Computed values

* tetragonal NbV5Mo2 (I4/mmm), neutral vanadium monovacancy (next to 8 V), 32-atom cell, from the pure elements: PET-OMAD-S (machine-learned potential) formation enthalpy 2.8 eV